DFT results

monoclinic Bi2AuPdBa [P21/m] by r2SCAN+rVV10 => reflectivity for light of wavelength 450 nm 47 %, reflectivity for light of wavelength 550 nm 46 %, reflectivity for light of wavelength 633 nm 45 %, reflectivity for light of wavelength 650 nm 45 %